formula	theory	remark	log10 of the thermal desorption rate constant k_des in s⁻¹ at 200 °C	log10 of the thermal desorption rate constant k_des in s⁻¹ at 300 °C	log10 of the thermal desorption rate constant k_des in s⁻¹ at 400 °C
Al(CH3)2Cl/Mo(110) adsorption system	detailed balance with unit sticking on r²SCAN+rVV10//rev-vdW-DF2	the same calculation in rev-vdW-DF2 missed its lab check on binding energies; some starts fell apart, so it may be short-lived	-5.9	-1.7	1.2